{"formula": "intermetallic VCo₃Ga₂", "sg": "P4/mmm", "case": "(101) face, 10.4 Å slab", "xc": "r2SCAN", "mean NN distance [angstrom]": 2.386, "extent of the slab's atomic coordinates along the surface normal [angstrom]": 9.577, "minimum nearest-neighbour distance [angstrom]": 2.253}
{"formula": "calcium gallium oxide (Ca₂Ga₂O₅)", "sg": "Ima2", "case": "C_O (4-fold site), substituted fraction x = 1/20", "xc": "r2SCAN", "remark": "doubtful: two programs disagree under PBEsol", "highest spin moment of any atom [μB]": 1.103}
{"formula": "calcium vanadium germanide (CaVGe₃)", "sg": "P6₃/mmc", "case": "(101̄0) face, 10.6 Å slab", "xc": "PBEsol", "DOS near E_F (about ±0.2 eV) [states/eV per atom]": 0.367}
{"formula": "In₂PBi", "sg": "I4̄2d", "case": "neutral V_In, calculated in a cell of 32 atoms", "xc": "r2SCAN", "calculated HOMO-LUMO gap [eV]": 0.000}